hydroxylated α-cristobalite SiO2(101) (single silanols, 4.9 OH/nm²), N atom (in C16H41N4Nb; bonded to H, 2 C and Nb; donating an H bond to O; N-C 1.48 to 1.50 Å, N-Nb 2.29 Å) of reacted Nb(NtBu)(NEt2)3 (turned into C16H41N4Nb (with H2 from the slab, on O)), at a coverage of 0.61/nm² / HSE06 ΔSCF on r²SCAN+rVV10 geometries (remark: not checked against measurements; other products may be lower) / core-level N 1s binding-energy shift (relative to N bonded to 2 C and Nb in gaseous Nb(NtBu)(NEt2)3) 2.24 eV
NH2/NH-terminated β-Si3N4(0001) with 6.0 NH2 nm⁻² and 6.0 NH nm⁻², N atom (in C7H14HfN3; bonded to H, N and Hf; accepting an H bond from N) of the adsorbed product of the step N-Hf(C5H5)(NMe2)2* + N2H4 → N-Hf(C5H5)(NMe2)(NHNH2)* + HNMe2 (earlier: HfCp(NMe2)3 binds at N-H and loses NMe2 as HNMe2), at a coverage of 0.67/nm² / HSE06 ΔSCF on r²SCAN+rVV10 geometries (remark: not checked against measurements; the product may have lower forms) / N 1s core-level shift with respect to N bound to 2 H and another N in gaseous N2H4 -3.15 eV